We ran rev-vdW-DF2 on an adatom of hydrogen on the (111)-oriented palladium surface (least strongly bound atom of the H adlayer (15.1 nm⁻², 9 per cell), lowest-energy site, other adatoms remaining on the surface) and found that its max. host atom displacement (combined effect of all H in the cell) is 0.08 angstrom and its host-lattice strain energy per cell due to all H atoms is 0.08 eV.
When the transition state for diffusion of H into the TiN(100) surface (H adlayer at 9.8 atoms nm⁻², 7 per cell, its weakest-bound atom between the most stable site no deeper than 2.15 Å and the most stable site 2.15–4.3 Å deep, other adatoms left on the surface) is calculated with rev-vdW-DF2, the max. host atom displacement (combined effect of all H in the cell) is 0.24 angstrom and the host-lattice strain energy per cell due to all H atoms is 1.18 eV.
When C49-TiSi2(021), Si termination, with P in a subsurface interstitial site (axes a < c < b, 1.2 P atoms/nm², most stable site up to 2.37 Å deep) is calculated with rev-vdW-DF2 (remark: the real surface would probably be partly covered by its own adatoms; a host atom moved far off its site; metastable, as a structure with a displaced host atom lies over 1 eV lower), the maximum host-atom displacement is 1.33 angstrom and the host-lattice distortion energy E_dist is 3.02 eV.
We ran rev-vdW-DF2 on Ni-terminated δ-Ni2Si(100) with subsurface interstitial F (b < a < c setting, F coverage 1.9 nm⁻², lowest-energy site ≤ 2.15 Å deep) and found that its maximum host-atom displacement is 0.74 angstrom and its host-lattice distortion energy E_dist is 0.95 eV.